Computed values

[RPBE//r2SCAN+rVV10] initially clean Ge(100)-p(2×2) with buckled dimers after adsorption of 0.8 HCl molecules per nm², surface unit cell of 1.28 nm² (remark: r2SCAN+rVV10 missed its lab check on level shifts): vacuum-level shift ΔE_vac from the unmodified surface, with the slab-interior potential as reference = 0.31 eV
[scalar-relativistic PBE0] isolated Sc⁰–Lu⁰ atom pair, collision: head-on, energy: CM frame, electronic state: lowest found (remark: not checked against measurements): minimum approach distance at an energy of 1 eV = 2.053 angstrom, minimum approach distance at an energy of 3 eV = 1.859 angstrom, minimum approach distance at an energy of 10 eV = 1.606 angstrom, minimum approach distance at an energy of 30 eV = 1.345 angstrom, minimum approach distance at an energy of 100 eV = 1.064 angstrom, minimum approach distance at an energy of 300 eV = 0.833 angstrom